| formula | symmetry | system | theory | Seebeck coefficient with 10¹⁹ electrons per cm³ at 300 K from the bands alone [μV/K] | Seebeck coefficient with 10¹⁹ holes per cm³ at 300 K from the bands alone [μV/K] |
|---|---|---|---|---|---|
| PtI$_{2}$ | C2/m | temperature: 300, doping: 19 | a constant relaxation time in r2SCAN with spin-orbit coupling | -356 | 354 |
| Zn$_{2}$GeS$_{4}$ | I$\bar{4}$ | temperature: 300, doping: 19 | a constant relaxation time in r2SCAN | -162 | 427 |
| ZnCuPS$_{4}$ | I$\bar{4}$ | temperature: 300, doping: 19 | a constant relaxation time in r2SCAN | -436 | 385 |